Simulation summary

Formula, Space group, Method, Net magnetic moment [μB/atom]
Ba4Ce3HfO12, R-3c, HSE06, 0.0
hexagonal Ba3Te2O9, P63/mmc, r²SCAN, 0.0
orthorhombic potassium niobium oxide (K4Nb9O16), Fmm2, r²SCAN, 0.0
Ba2PtO3, Immm, r2SCAN+rVV10, 0.0
hexagonal Co6GeSi, P-6m2, r²SCAN, 1.0
orthorhombic Sr5NiPd2Zn2 intermetallic, Cmcm, r²SCAN, 0.0
Na20Ag4Ge7TeSe28, P1, HSEsol, 0.0
SrIr4Ge4, P4/mmm, r²SCAN, 0.0
SrBeBiH, P3m1, r²SCAN, 0.0
rhombohedral Ti9B4C7, R-3m, r²SCAN, 0.0
CsLaTa2O7, P4/mmm, r²SCAN, 0.0
NaGa3Ge, P4/mmm, r²SCAN, 0.0
tetragonal Al4PdAg4SrSi4O18, I41/amd, r²SCAN, 0.0
hexagonal lutetium gold oxide (LuAuO2), P63/mmc, r²SCAN, 0.0
Ca3Pd15Bi2, P4/mmm, r²SCAN, 0.0
hexagonal barium copper germanide (BaCuGe), P63/mmc, r²SCAN, 0.0
monoclinic scandium oxide (ScO2), C2/m, r²SCAN, 0.0
monoclinic potassium hafnium niobium nitride (KHf4Nb2N9), C2/m, r²SCAN, 0.0
monoclinic barium bismuth selenide (Ba3Bi2Se6), C2/m, r2SCAN+rVV10, 0.0
tetragonal indium tin selenide (In4SnSe4), I-4, r2SCAN+rVV10, 0.0
monoclinic silver bismuth oxide (AgBiO2), C2/c, r²SCAN, 0.0
orthorhombic magnesium nickel phosphide (MgNiP), Pnma, r²SCAN, 0.0
LiRuO3, C2/m, r²SCAN, 0.0
monoclinic yttrium thorium silicide (YThSi2), C2/c, r²SCAN, 0.0